DFT results

Task: estimate the r2SCAN result for NbWCN (No. 51).
Answer: longest distance from W to its first shell of neighbours 2.227 Å